DFT results

SbAlTe3 (space group P21/m), (010) surface, 4.0 Å film by HSE06 hybrid DFT => ionization potential (IP) 5.92 eV
YSc4N5 (yttrium scandium nitride) (space group C2/m, no. 12), (100) surface, 18.6-Å-thick slab by r2SCAN meta-GGA => conduction band minimum below the vacuum level 3.32 eV
Ti2TaRh3 intermetallic (space group P4/mmm, no. 123), (110) surface, 8.2-Å-thick slab by HSE06 hybrid DFT => calculated electronic band gap 0.00 eV
monoclinic NbGdO4, Zr dopant on a Nb site, 1 in every 4 substituted by DFT (PBEsol) => net μ_spin per cell 27 μB, maximum spin magnetic moment on a single atom 6.851 μB